First-principles data

compound & space group & theory & cell volume per atom [Å^3/atom] \\
\hline
Al3O3N & R-3m & HSE & 9.0 \\
PbTb2Te4 & Pnma & r2SCAN+rVV10 & 34.1 \\
Y4CdS2 & Cmcm & GGA-PBEsol & 24.1 \\
LaYAu3 & Cmcm & r²SCAN & 24.3 \\